First-principles data

formula & case & functional & remark & specific resistance added to the clean boundary's [fΩ m²] & specific resistance [fΩ m²] & mean electron reflection probability [%] & Landauer conductance per area [×10¹⁵ S/m²] \\
\hline
Ag at the (10-11)[1-210] symmetric tilt grain boundary in hcp Ru & substituting for Ru, 1.52 solute atoms per nm² & LAK + Landauer transport & the same calculation in r2SCAN missed its lab check on pure metals' clean boundaries; may not be converged & 0.139 & 0.427 & 41.0 & 0.9602 \\
S at the symmetric Σ9 (221)[1-10] tilt GB in Cu (fcc) & Cu-site substitution, solute areal density 5.21 nm⁻² & PBEsol + Landauer transport & the same calculation in r2SCAN missed its lab check on pure metals' clean boundaries & 0.467 & 0.712 & 44.8 & 0.6289 \\
Ru-doped Σ13 (431)[-111] symmetric tilt grain boundary of bcc Mo & Mo-site substitution, solute areal density 3.95 nm⁻² & LAK + Landauer transport & the same calculation in r2SCAN missed its lab check on pure metals' clean boundaries; may not be converged & 0.020 & 0.883 & 50.1 & 0.5672 \\